HSE06-D3(BJ)//r²SCAN+rVV10 predicts that the ligand transfer F* + TiCl4 → Cl* + TiFCl3, which hands Cl to a top Sn atom (originally bonded to 6 F; already with 1 Cl in place of as many F) on SnF4(001) (1.65 nm² cell) (remark: r2SCAN+rVV10 missed its lab check on barriers; a lower path may exist; the product has a lower form; the saddle may be that of another motion) has an overall barrier including desorption (largest rise from any state to a later one) of 1.86 eV.